{"formula": "Ta(110) (clean surface)", "case": "surface Ta atom (bonded to 10 Ta, and to 2 F of the adsorbate; 0.1 Å above the adsorbate-free surface's top heavy atom; one of 3 alike) beside reacted SF6 (split into FS (on Ta) and 5 × F (on Ta)), adsorbed at an areal density of 0.81/nm²", "xc": "PBEsol ΔSCF on r2SCAN+rVV10 geometries", "remark": "its lab check passed, but had no case like this; other products may be lower", "Ta 4f7/2 core-level binding energy relative to E_F (calibrated against one experimental peak) [eV]": 22.34, "Ta 4f7/2 core-level shift with respect to the substrate line [eV]": 0.78}
{"formula": "bare cubic TaN(100), distorted", "case": "surface Ta atom (bonded to 5 N, and to C of the adsorbate; 0.6 Å below the adsorbate-free surface's top heavy atom; one of 2 alike) beside reacted CF (split into C (on N and Ta) and F (on Ta)), coverage 0.65 per nm²", "xc": "RPBE ΔSCF on r2SCAN+rVV10 geometries", "remark": "its lab check passed, but had no case like this; the thin slab distorts; the surface is metastable, as it has a lower form; the slab is probably too thin, so it may be 0.4 eV off; its calibration, in a metal, may not carry over; other products may be lower", "Ta 4f7/2 core-level binding energy relative to E_F (calibrated against one experimental peak) [eV]": 23.84}